Relaxed structures from a DFT study of interstitial F near the interface of amorphous Al2O3 on amorphous InGaZnO4

They can include metastable forms and reference structures, such as a clean host or a free molecule. Learned potentials proposed many of the starting structures, and made any amorphous part.

A periodic cell (Al104FGa40In40O316Zn40, charge +1), relaxed in HSE06:
541
Lattice="11 11 0 -11 11 0 0 0 25.6374" pbc="T T T"
O -3.431 9.452 0.213
O 7.572 9.461 0.218
O 0.259 9.898 0.216
O 0.26 20.903 0.224
Ga -2.697 3.74 0.291
Ga -2.699 14.764 0.281
In 2.584 3.941 0.47
In 2.588 14.942 0.473
O -5.306 7.176 0.634
O 5.703 7.191 0.649
Zn -4.101 11.216 0.631
Zn 6.9 11.223 0.638
Zn -7.462 11.524 0.65
Zn 3.54 11.55 0.668
In 3.574 7.504 1.045
In -1.602 9.061 1.032
In -1.594 20.072 1.035
O -2.018 5.316 1.062
In -0.047 6.122 1.135
In -7.427 7.514 1.055
O 1.385 7.699 1.107
Ga -5.314 16.3 1.056
O -2.014 16.307 1.134
Ga 5.678 16.298 1.066
In -0.049 17.13 1.14
O 1.384 18.703 1.103
O -5.173 14.21 1.152
O 5.819 14.215 1.173
O 3.833 5.385 1.276
O 3.825 16.391 1.286
O -1.927 2.68 1.615
Zn -0.02 2.881 1.604
O -7.665 9.792 1.567
O 3.338 9.804 1.569
O -7.94 13.198 1.617
O 3.035 13.209 1.646
O -1.913 13.663 1.56
Zn -0.005 13.88 1.588
O 0.389 0.953 1.72
O 0.392 11.951 1.703
Zn -9.54 9.636 1.811
Zn 1.461 9.635 1.8
O 0.911 4.466 2.176
O 0.929 15.454 2.192
O -5.229 11.264 2.285
O 5.805 11.277 2.315
O -1.362 7.525 2.514
O 8.813 10.544 2.485
O -2.203 10.555 2.471
Ga -5.261 13.078 2.532
O -1.319 18.531 2.515
Ga 5.817 13.098 2.568
O -4.626 16.535 2.847
O -4.613 5.554 2.859
Zn -2.554 5.776 2.91
Ga -0.636 11.286 3.047
Zn -2.55 16.855 2.969
O -6.69 7.704 3.057
O 4.273 7.686 3.054
Ga 10.373 11.284 3.078
In -6.706 9.881 3.439
In 4.288 9.867 3.437
Ga -8.189 13.006 3.411
Ga 2.838 13.008 3.443
Zn -2.272 13.868 3.411
Zn -2.151 2.845 3.524
O 0.401 9.716 3.469
O 0.424 20.724 3.487
O 1.048 6.705 3.699
O 1.117 17.733 3.685
O -3.897 13.023 3.784
O 7.167 13.03 3.814
Ga -0.266 7.967 3.935
O 4.597 13.647 3.882
O -6.438 13.655 3.862
Zn -6.033 15.651 3.946
Ga 1.469 15.906 3.914
Ga -0.215 18.975 3.931
Ga 1.337 4.86 3.957
Zn 5.031 15.651 3.987
In -3.605 10.899 4.132
In 7.376 10.894 4.115
O -8.094 11.336 4.101
O 2.912 11.326 4.114
Zn 2.863 7.107 4.247
In 5.99 7.295 4.249
O -1.724 4.545 4.267
In -4.974 7.32 4.273
O -1.643 15.447 4.316
Zn 2.927 18.133 4.276
O 1.623 2.993 4.356
O 6.044 9.346 4.366
O -4.941 9.366 4.365
O -0.89 12.48 4.421
O 1.685 14.017 4.442
O -0.89 1.434 4.488
O 3.197 5.176 4.556
O 3.258 16.19 4.559
O -3.102 17.829 4.903
O -3.106 6.914 5.034
Zn 1.624 10.129 4.987
Zn -9.374 10.184 5.029
O -8.01 8.84 5.127
O 2.995 8.804 5.129
Zn -0.207 14.292 5.25
O -2.207 10.131 5.522
O 8.709 10.063 5.522
Ga -5.329 13.376 5.474
Ga 5.633 13.366 5.525
O -4.864 15.174 5.493
O 6.135 15.159 5.568
Zn 0.117 2.946 5.676
O -0.355 8.131 5.734
O -0.394 19.1 5.719
O 0.841 4.902 5.875
O -4.56 11.792 5.873
O 6.494 11.831 5.913
In -2.884 15.947 5.943
O 0.884 15.943 5.852
In -2.764 5.017 5.965
O 5.088 6.831 6.126
O -5.928 6.853 6.126
In 2.718 14.972 6.331
In 2.775 4.031 6.358
In -1.102 11.62 6.412
F -2.297 13.724 6.405
In 9.771 11.52 6.489
In -2.377 19.187 6.508
In -2.326 8.262 6.556
O -6.879 13.33 6.585
O 4.018 13.252 6.576
Zn 0.277 6.54 6.706
O -10.182 10.726 6.721
O 0.934 10.722 6.718
Zn 0.261 17.546 6.712
In -7.135 8.298 6.933
In 3.881 8.269 6.936
O -1.277 2.584 7.036
Zn 2.765 11.792 7.107
Zn -8.262 11.939 7.112
O 0.013 13.456 7.072
O 1.483 2.531 7.186
O 4.194 10.346 7.309
O -6.86 10.395 7.295
O -1.652 17.274 7.302
O -1.6 6.335 7.37
Zn 5.599 16.372 7.37
O 1.422 13.464 7.45
Zn -5.427 16.45 7.46
O 1.738 7.679 7.614
In -4.618 10.841 7.65
O 1.723 18.698 7.611
In 6.402 10.787 7.657
O -3.563 4.449 7.794
O 7.065 8.774 7.798
O -3.861 8.888 7.849
O -3.682 15.513 7.84
Ga 0.849 9.297 7.917
O 3.947 15.435 7.945
Ga 0.822 20.315 7.933
O 3.944 4.506 8.003
O -2.429 11.595 8.066
O 8.437 11.416 8.151
In -3.02 13.617 8.505
In 8.088 13.563 8.507
O -4.954 12.869 8.643
O 6.075 12.886 8.624
Ga -6.618 13.735 8.554
Ga 4.398 13.7 8.564
O -0.844 9.108 8.658
O -0.852 20.063 8.68
In 0.248 3.015 8.818
Zn -2.416 5.519 9.01
O -6.791 8.335 9.026
O 4.203 8.308 9.037
Zn -2.491 16.576 8.98
O 3.348 12.143 9.122
O -7.67 12.175 9.12
O -5.106 6.127 9.249
Ga -7.107 10.233 9.178
Ga 3.918 10.194 9.199
In 0.265 14.082 9.337
O 5.889 6.136 9.352
O -9.012 9.771 9.357
O 1.996 9.761 9.352
O -1.636 14.799 9.534
O -0.027 1.089 9.553
O -1.552 3.794 9.632
Zn 2.259 7.575 9.582
In -4.69 8.149 9.638
Zn 2.277 18.614 9.574
In 6.308 8.152 9.666
O -5.287 10.387 9.758
O 5.732 10.371 9.78
O 0.015 12.111 9.777
In -1.619 10.923 9.912
O 1.666 3.894 10.027
In 9.375 10.922 9.991
O 1.852 15.001 10.091
O -2.671 7.071 10.216
Ga -1.011 7.926 10.153
Zn -9.328 11.511 10.155
Zn 1.745 11.456 10.233
O -2.655 18.068 10.241
Ga -0.99 18.916 10.178
Ga 4.694 5.295 10.444
O 0.479 6.93 10.391
O -6.484 14.439 10.374
O 4.575 14.454 10.377
Ga 4.742 16.314 10.4
O 0.517 17.935 10.407
Zn 6.151 12.236 10.542
Zn -4.892 12.209 10.556
O -2.932 12.461 10.575
O 8.095 12.507 10.58
O 3.21 6.438 10.803
O 3.244 17.452 10.787
Ga 2.865 3.02 11.2
O -1.262 9.399 11.303
Ga 2.989 14.038 11.289
O -1.245 20.38 11.334
In 1.188 5.326 11.611
In -1.802 2.842 11.746
O -8.814 12.413 11.731
In 1.331 16.429 11.657
O 2.205 12.469 11.768
In -1.925 13.744 11.844
O -7.619 9.368 11.885
O 3.375 9.4 11.873
O -5.522 5.965 12.038
Zn -3.418 6.285 11.985
Ga 4.221 7.536 12.007
Ga -6.751 7.554 12.002
O -5.097 8.52 11.962
O 5.883 8.499 11.966
Zn -3.456 17.276 11.986
O 5.439 5.944 12.086
O -0.109 14.706 12.065
O 5.249 12.24 12.227
O -0.054 3.697 12.269
O -5.744 12.22 12.253
O -2.874 4.523 12.399
Zn 4.991 10.351 12.442
O -2.893 15.513 12.413
O 2.856 4.27 12.514
Zn -6.025 10.342 12.469
O 2.898 15.291 12.587
O -0.868 1.087 12.798
O -0.843 12.145 12.884
Ga 0.953 1.263 13.078
Ga -1.203 8.949 13.102
Ga 0.986 12.306 13.132
Ga -1.208 19.937 13.132
O -2.695 7.767 13.208
O -2.711 18.761 13.219
O 0.546 8.297 13.434
Ga -8.728 9.1 13.358
Ga 2.287 9.134 13.366
O 0.54 19.245 13.436
Zn 4.344 4.9 13.481
O 3.262 7.382 13.536
Zn 4.407 15.962 13.486
O 3.277 18.333 13.522
O 0.6 5.622 13.647
O 0.564 16.586 13.638
Ga -5.063 13.039 13.711
Ga 5.948 13.046 13.693
Ga -4.3 8.449 13.776
Ga 6.68 8.442 13.778
O -3.198 13.192 13.777
O 7.797 13.184 13.772
Al -0.04 14.977 13.837
O -9.473 10.739 13.935
O 1.541 10.778 13.96
O -5.123 14.834 14.04
O 5.895 14.846 14.024
Al 0.069 4.003 14.059
Al -3.233 4.064 14.065
O -4.749 10.198 14.092
O 6.239 10.195 14.08
Al -3.26 15.085 14.087
O 1.029 2.544 14.339
O 1.022 13.674 14.329
O -1.519 9.93 14.599
O 9.498 9.932 14.621
Al 0.655 6.989 14.655
Al 0.629 17.95 14.671
O -1.549 3.819 14.846
In -1.698 12.047 14.844
In 9.307 12.064 14.797
O -1.53 14.87 14.82
O -3.517 5.587 15.045
O -7.886 9.223 15.113
O 3.111 9.246 15.133
O -3.541 16.596 15.051
O -5.241 7.617 15.227
O 5.742 7.623 15.237
Al -7.347 7.507 15.344
Al 3.645 7.521 15.349
O 4.133 5.712 15.366
O -5.669 12.458 15.393
O 5.313 12.461 15.37
O 4.156 16.711 15.386
O -0.792 7.236 15.61
O -0.806 18.227 15.628
Al -9.041 10.436 15.678
Al 1.956 10.448 15.708
Al -4.814 10.934 15.696
Al 6.176 10.942 15.681
O 1.98 17.75 15.733
O 3.087 3.417 15.848
O 1.977 6.781 15.756
Al -5.143 5.697 15.852
O 3.077 14.419 15.863
Al -5.17 16.709 15.857
Al 1.419 2.531 16.09
O 0.678 4.273 16.106
Al 2.453 5.058 16.104
Al -2.35 6.491 16.07
Al -1.164 8.969 16.058
Al 1.391 13.56 16.109
Al 2.489 16.061 16.142
Al -2.376 17.499 16.087
Al -1.158 19.97 16.087
O -3.173 11.301 16.242
O 7.817 11.322 16.22
O -8.742 12.006 16.314
O 2.231 12.032 16.315
O -2.799 8.246 16.376
O 8.192 8.26 16.379
O 0.456 9.676 16.393
O -0.467 12.897 16.401
Al -6.395 13.772 16.432
Al 4.602 13.767 16.425
O 0.703 15.281 16.402
O 0.481 20.654 16.385
O -0.461 1.876 16.452
Al -1.164 3.576 16.665
Al -1.144 14.593 16.672
O -5.463 9.752 16.808
O 5.525 9.764 16.806
O -5.248 15.114 16.794
O 5.766 15.098 16.783
Al -4.476 8.224 16.942
Al 6.515 8.238 16.944
O -2.066 5.139 17.204
O -2.924 13.794 17.214
O 8.092 13.802 17.244
O -2.082 16.133 17.199
O -7.037 7.678 17.297
O 3.955 7.676 17.302
O -4.335 6.398 17.372
O -4.335 17.411 17.368
Al -3.702 4.307 17.633
Al -3.705 15.299 17.631
O -8.266 10.166 17.692
O 2.712 10.178 17.682
Al 7.903 12.15 17.778
Al -3.094 12.154 17.791
O 2.523 5.22 17.87
Al -6.803 9.319 17.857
Al 4.178 9.324 17.85
O -6.7 12.938 17.939
O 4.298 12.932 17.932
O 2.595 16.237 17.901
O 1.542 2.581 18.064
Al 0.966 9.587 18.107
O 1.525 13.551 18.117
Al 0.992 20.58 18.095
Al -8.362 12.058 18.15
Al 2.629 12.068 18.158
Al 2.729 6.884 18.342
Al 2.757 17.898 18.365
O -0.674 3.512 18.498
O -0.723 14.489 18.527
Al 1.121 15.333 18.5
Al -0.109 1.79 18.642
Al 1.15 4.309 18.635
O 1.373 7.955 18.576
O -0.814 9.09 18.581
O 1.382 18.948 18.577
O -0.811 20.089 18.552
O -4.26 8.497 18.722
O 6.732 8.502 18.723
O -4.511 11.539 18.654
O 6.489 11.54 18.65
O 9.332 11.806 18.745
Al -0.106 12.805 18.733
O -10.127 11.206 18.829
O -1.665 11.816 18.76
O 0.117 5.75 18.894
O 0.858 11.198 18.871
O 0.092 16.756 18.85
Al -3.799 17.788 19.149
Al -1.54 5.048 19.213
Al -3.793 6.784 19.153
Al -1.546 16.044 19.218
O -3.535 4.74 19.335
O -2.058 6.829 19.333
Al -0.308 7.436 19.285
O -3.541 15.738 19.333
O -2.066 17.833 19.335
Al -0.31 18.432 19.271
Al -5.883 12.508 19.479
Al 5.118 12.51 19.472
O -6.445 9.351 19.635
O 4.543 9.354 19.63
Al 9.48 10.297 19.648
Al -1.515 10.305 19.664
Al -4.618 9.97 19.798
Al 6.377 9.973 19.794
O 3.464 6.743 19.947
O -7.658 11.879 19.887
O 3.346 11.882 19.885
O 3.476 17.764 19.969
O 1.875 4.247 20.341
O 1.838 15.278 20.306
O 0.45 1.915 20.444
O -5.041 6.39 20.359
O 5.951 6.391 20.354
O -3.006 10.18 20.508
O 7.993 10.175 20.502
O 0.436 12.901 20.504
O -5.017 13.805 20.455
O 5.984 13.804 20.452
Al 4.846 7.769 20.735
Al -10.032 11.199 20.715
Al -6.143 7.768 20.753
O -8.945 9.756 20.842
Al 0.965 11.185 20.752
Al -4.848 15.626 20.786
Al 6.149 15.624 20.786
O -1.232 4.703 20.941
O 2.065 9.753 20.861
Al -7.253 10.457 20.946
Al 3.752 10.47 20.945
O -5.428 11.355 20.885
O 5.572 11.356 20.881
O -1.23 15.712 20.945
O 0.105 7.467 21.009
Al 2.938 16.472 21.032
O 0.108 18.466 20.995
Al 2.95 5.476 21.053
O -0.568 10.362 21.103
O -0.56 21.369 21.077
Al 1.307 14.037 21.447
Al 1.299 3.001 21.467
O -4.793 8.789 21.458
O 6.195 8.792 21.452
O 4.376 4.575 21.635
O 4.363 15.566 21.622
Al 0.058 5.772 21.806
Al 1.661 8.162 21.773
Al -4.401 12.665 21.81
Al 6.595 12.666 21.809
Al 0.068 16.776 21.803
Al 1.662 19.169 21.762
O 3.616 8.24 22.002
O -7.38 8.277 22.004
Al -3.404 9.621 22.133
Al 7.589 9.622 22.128
O 1.837 17.292 22.148
O 1.827 6.276 22.151
O -2.74 13.348 22.243
O 8.258 13.342 22.241
O -3.818 4.847 22.303
O -3.816 15.857 22.303
Al -2.132 4.193 22.384
Al -2.132 15.203 22.385
O -10.009 11.467 22.527
O -8.313 13.454 22.494
O 2.68 13.452 22.484
O 0.438 3.974 22.628
O 0.994 11.431 22.563
O 0.456 14.997 22.629
O -7.142 10.937 22.747
O 3.862 10.937 22.751
Al -0.401 10.221 22.883
Al -6.857 14.361 22.901
Al 4.136 14.359 22.897
Al -0.397 21.237 22.861
O -1.95 9.065 22.995
O 9.055 9.076 22.979
O -4.003 11.107 23.005
O 6.994 11.109 23.005
O -1.213 5.925 23.086
O -5.394 13.391 23.117
O 5.603 13.391 23.119
O -1.208 16.938 23.084
O 0.752 8.83 23.272
Al -8.54 11.852 23.295
Al 2.463 11.855 23.302
O 0.757 19.852 23.265
O -5.967 6.454 23.589
O 5.038 6.456 23.618
Al -6.856 7.916 23.624
Al 4.149 7.919 23.626
Al -4.427 5.749 23.707
Al -5.653 10.83 23.707
Al 5.348 10.841 23.718
Al -4.417 16.763 23.707
Al -1.716 18.463 23.744
Al -1.722 7.447 23.753
Al -2.313 12.715 23.856
Al 8.688 12.712 23.855
O -1.692 3.533 24.193
O -3.417 7.146 24.187
O -5.637 9.128 24.236
O 5.364 9.135 24.239
O -1.023 11.523 24.179
O 9.984 11.524 24.171
O -1.689 14.545 24.193
O -3.413 18.165 24.183
Al 0.093 3.92 24.315
Al 0.099 14.925 24.311
O -6.937 14.474 24.666
O 4.054 14.471 24.666
O 2.829 8.048 24.755
O 2.827 19.046 24.754
Al 1.039 8.38 25
O -8.869 11.525 24.951
O 2.144 11.533 24.962
Al -5.294 13.628 25.005
Al 5.711 13.649 25.011
Al 1.039 19.39 24.997
O -4.319 4.598 25.099
O -4.293 15.626 25.107
O 1 5.115 25.21
O -0.738 7.647 25.222
Al -4.449 8.205 25.176
Al 6.553 8.214 25.181
O -5.816 11.802 25.198
O 5.189 11.813 25.211
O -3.51 12.955 25.161
O 7.497 12.955 25.173
O 0.993 16.115 25.227
O -0.739 18.655 25.218
O 0.564 2.559 25.324
O 0.572 13.559 25.311
Al 0.425 0.734 25.482
Al 0.429 11.731 25.47
